Crystal; Symmetry; Theory; Result
Sr2PbSnO; P4/mmm, no. 123; PBEsol; energy of formation -1.24 eV/atom
CaCu2Al2; P4/nmm, no. 129; r²SCAN; calculated band gap 0.00 eV